Computed values

crystal & system & method & remark & desorption energy of the etch product [eV] \\
\hline
(110) CuCl & reaction Cu(TMEDA)* + Cl* → Cu vacancy + CuCl(TMEDA)(g) (TMEDA = tetramethylethylenediamine) at a top Cu atom (originally bonded to 3 Cl), simulation cell with a 1.60 nm² cross-section parallel to the surface & r2SCAN+rVV10 & not checked against measurements; the whole slab distorted, so it may not be the real surface & 2.21 \\
bixbyite-structure Y$_{2}$O$_{3}$(111) fluorinated to 3.1 F per nm² & reaction Y(OCH3)3* → Y vacancy + Y(OCH3)3(g) at a top Y atom (originally bonded to 3 O and 3 F), simulation cell with a 1.94 nm² cross-section parallel to the surface & r2SCAN+rVV10 & not checked against measurements & 8.79 \\
fluorinated (-111) surface of monoclinic HfO$_{2}$ with 18.3 F atoms per nm² & reaction Hf(C2H5)3* + F* → Hf vacancy + HfF(C2H5)3(g) at a top Hf atom (originally bonded to 6 F; already out on the surface, 6.3 Å from its lattice site), restructured surface, 1.31 nm² supercell & HSE06-D3(BJ)//r2SCAN+rVV10 & not checked against measurements; the surface has many rebuilt forms, and lower ones may exist; the surface is metastable, as it has a lower form & 2.54 \\
(10-14) FeCl$_{2}$ & reaction Fe(py)2* + 2 Cl* → Fe vacancy + FeCl2(py)2(g) (py = pyridine) at a top Fe atom (originally bonded to 5 Cl), simulation cell with a 1.50 nm² cross-section parallel to the surface & HSE06-D3(BJ)//r2SCAN+rVV10 & not checked against measurements; includes a rearrangement of the surface; the vacancy's form may be peculiar to r2SCAN+rVV10 & 2.78 \\
α-AlF$_{3}$(01-12), six-coordinated site & reaction Al(N2H4)2* + 3 F* → Al vacancy + AlF3(N2H4)2(g) at a top Al atom (originally bonded to 6 F), simulation cell with a 1.92 nm² cross-section parallel to the surface & rev-vdW-DF2//r2SCAN+rVV10 & not checked against measurements; a state may be metastable & 4.59 \\
GaF3(01-12) at its fivefold site & reaction Ga(dmae)* + 2 F* → Ga vacancy + GaF2(dmae)(g) (dmae = 2-dimethylaminoethoxide) at a top Ga atom (originally bonded to 5 F), 2.01 nm² cell & ωB97M-V//r2SCAN+rVV10 & not checked against measurements & 5.06 \\
(10-10) LaCl$_{3}$ & reaction La(en)* + 3 Cl* → La vacancy + LaCl3(en)(g) (en = ethylenediamine) at a top La atom (originally bonded to 8 Cl), simulation cell with a 1.96 nm² cross-section parallel to the surface & RPBE//r2SCAN+rVV10 & not checked against measurements & 1.65 \\
(001) SnF$_{4}$ & reaction Sn(SCH3)* + 3 F* → Sn vacancy + SnF3(SCH3)(g) at a top Sn atom (originally bonded to 6 F), simulation cell with a 1.65 nm² cross-section parallel to the surface & r2SCAN+rVV10 & not checked against measurements & 4.66 \\